Computed values

* Cu2Au2Si (Fmm2): r2SCAN states at the Fermi level 0.14 per eV per atom
* Y₂CuGa (#225): r2SCAN states at the Fermi level 0.57 per eV per atom